{"formula": "YCu3O4", "sg": "Pm-3n", "case": "neutral Y vacancy, 32-atom simulation cell", "xc": "AM05+U", "DOS within ~0.4 eV of EF [states/eV per atom]": 0.421}
{"formula": "Zr5Ge3O", "sg": "P-31m", "case": "Hf-on-Zr substitution (8-fold site), site fraction 1/30", "xc": "HSE06 hybrid DFT", "DOS within ~0.4 eV of EF [states/eV per atom]": 0.337}
{"formula": "Sc2SbAsS6", "sg": "Pm", "xc": "rVV10", "formation energy from the elements [eV atom⁻¹]": -1.17}
{"formula": "Ba2LuInO5", "sg": "Cm", "xc": "HSE06 hybrid DFT", "theoretical band gap [eV]": 4.08}